Computed values

Task: estimate the MACE-MPA-0 (machine-learned potential) result for Mn6 N2 Pt1 Ru1 in #123 ((001) biaxial strain, ε = -0.75%).
Answer: atomic volume 11 Å^3/atom

Q: What does DFT-LDA give for In1 P1 in #166?
A: The arithmetic mean of the Voigt and Reuss shear moduli is 33.13 GPa, the aggregate Young's modulus Y (VRH) is 84.86 GPa, the elastic tensor component C11 is 112.5 GPa, the elastic tensor component C12 is 41.97 GPa and the elastic tensor component C13 is 30.68 GPa.
In experiments on In1 P1 (F-43m), the shear modulus is 33 GPa and the Young's modulus is 86 GPa.

Q: What does SevenNet-l3i5 (machine-learned potential) give for Ge1 Si2 Sn1 in #156 ((11-20) biaxial strain, ε = +2.4%)?
A: The strain energy per atom is 9.259 meV/atom and the average in-plane stress (σ_xx + σ_yy)/2 (tensile > 0) is 2.420 GPa.

Q: What does PBEsol+D3(BJ)-ATM give for Hf2 K1 La1 O6 in #123 (under 6 GPa) (remark: without LO-TO splitting)?
A: The highest optical phonon frequency at Γ is 829 1/cm.

Task: estimate the GGA-PBEsol result for Au1 Si3 Sr1 in #107 ((001) biaxial strain, ε = +2.25%).
Answer: DOS near E_F (about ±0.2 eV) 0.300 states/eV per atom and average in-plane stress (σ_xx + σ_yy)/2 (tensile > 0) 2.929 GPa

Q: What does r2SCANh give for Si in #12 ((001) biaxial strain, ε = -0.8%)?
A: The calculated VBM–CBM gap is 0.9 eV.
As measured, unstrained Si (phase not stated) has a band gap of 1.1 eV (indirect, bulk).

Task: estimate the r2SCAN+D3(BJ)-ATM result for Cs3Bi in Fm-3m (at 2 GPa).
Answer: atomic volume 44 Å^3/atom

Task: estimate the PBE+D3 result for In3Ga3As5Sb in Cm.
Answer: calculated VBM–CBM gap 0.0 eV

Task: estimate the GGA-PBEsol result for C6 Hf2 Ta3 W1 in #8.
Answer: DOS near E_F (about ±0.4 eV) 0.316 states/eV per atom

Task: estimate the r2SCAN meta-GGA result for In1 N4 Sc2 Y1 in #10 ((001) biaxial strain, ε = +3.6%).
Answer: atomic volume 13 Å^3/atom

Task: estimate the mBJ result for MgZn2O3 in Imm2 (at 20 GPa).
Answer: directionally averaged hole effective mass (harmonic mean) 1.226 m0

Q: What does GGA-PBEsol give for F4 Rb1 Y1 in #166?
A: The atomic volume is 17 Å^3/atom.

Q: What does GGA-PBEsol give for Ga1 In1 O5 Zn2 in #194 ((0001) biaxial strain, ε = +1.5%)?
A: The strain energy per atom is 3.995 meV/atom and the average in-plane stress (σ_xx + σ_yy)/2 (tensile > 0) is 3.624 GPa.

Task: estimate the GGA-PBEsol result for Al1 In2 N4 Y1 in #1 (remark: doubtful: it relaxed to a cell whose proportions differ from the given one's by over 8%).
Answer: directionally averaged hole effective mass (harmonic mean) 1.631 m0 and E − E(I-4 ordering) -4.298 meV/atom

Task: estimate the GGA-PBEsol result for a sheet of SnS2 (+0.75% biaxial strain in its plane) (remark: without LO-TO splitting).
Answer: highest optical phonon frequency at Γ 352 1/cm

Q: What does GLLB-SC give for Ba3 O9 Sn1 Ti2 in #123 (under 15 GPa)?
A: The electron effective mass is 0.78 m0.

Q: What does PBE+U give for Fe3 Li2 Nb1 O8 in #9?
A: The atomic volume is 11 Å^3/atom.

Task: estimate the GGA-PBEsol result for Ge1 Si2 W5 in #46 ((100) biaxial strain, ε = -1.2%).
Answer: unit cell dimension a 5.005 Å, cell length b 9.543 Å, c-axis length 9.555 Å, calculated density 15.25 g cm⁻³, average nearest-neighbour interatomic distance 2.503 Å and shortest W–neighbor distance in the first coordination shell 2.484 Å

Task: estimate the GGA-PBE result for Ga3Al3As3Bi2Sb in Cm.
Answer: atomic volume 28 Å^3/atom

Task: estimate the rev-vdW-DF2 result for Hg1 Te2 Zn1 in #160 (+1.5% shear, axes [1-100] and [0001]).
Answer: strain energy per atom 0.227 meV/atom and τ 0.179 GPa

Q: What does GGA-PBE give for Al2 As1 P1 in #160 (under 8 GPa)?
A: The ΔV/V_0 is -8.523 %.

Task: estimate the PW91 result for YAlO3 in R-3c.
Answer: calculated VBM–CBM gap 5.1 eV

Q: What does PET-OMat-S (machine-learned potential) give for Ni1 Pt3 Si4 in #6 ((001) biaxial strain, ε = +2%)?
A: The strain energy per atom is 8.845 meV/atom and the average in-plane stress (σ_xx + σ_yy)/2 (tensile > 0) is 4.671 GPa.

Task: estimate the PET-OMat-S (machine-learned potential) result for Fe3 Mn1 Pd4 in #139.
Answer: bulk elastic modulus 149 GPa

Task: estimate the PET-MAD-S 1.6 (machine-learned potential) result for Al1 Ga1 P2 in #156 (remark: without LO-TO splitting).
Answer: highest optical phonon frequency at Γ 435 1/cm

Q: What does GGA-PBE give for HfGeO4 in P-421m (remark: without LO-TO splitting)?
A: The highest optical phonon frequency at Γ is 787 1/cm.

Task: estimate the rigid-ion Morse (force field) result for Ge1 O8 Si2 Sn1 in #10 ((001) biaxial strain, ε = +0.75%).
Answer: atomic volume 10 Å^3/atom

Task: estimate the HSE06@PBE result for Ge1 Hf1 O8 Zr2 in #1.
Answer: calculated min. direct gap 5.855 eV

Task: estimate the MACE-MPA-0 (machine-learned potential) result for SnSi3C2Ge2 in P3m1.
Answer: bulk elastic modulus 84 GPa

Q: What does LAK give for Al1 Nb1 Ru6 in #123 ((001) biaxial strain, ε_∥ = +3.6%, ε_⊥ = 0)?
A: The DOS near E_F (about ±0.2 eV) is 1.392 states/eV per atom.

Task: estimate the GGA-PBEsol result for Cu1 Mg1 O3 Zn1 in #8 (under 8 GPa).
Answer: magnetic moment per atom 0.2 μB/atom

Q: What does PBE+U give for F9 K3 Mn2 Ni1 in #194?
A: The unit cell dimension a is 5.975 Å and the c-axis length is 14.75 Å.